Calculated properties

- O-covered W(110) (0.50 ML, threefold sites, 2×1), surface W atom (bonded to O and 10 W, and to O and Ru of the adsorbate; 1.2 Å below the adsorbate-free surface's top heavy atom) beside reacted RuO4 (split into O2Ru (on W) and 2 × O (on W)), surface coverage 0.88 nm⁻²: PBEsol ΔSCF on r2SCAN+rVV10 geometries (remark: its lab check passed, but had no case like this; other products may be lower) W 4f7/2 binding energy (referenced to the Fermi level, calibrated to one measured line) 31.58 eV, W 4f7/2 chemical shift referenced to the substrate's own W 4f7/2 line 0.19 eV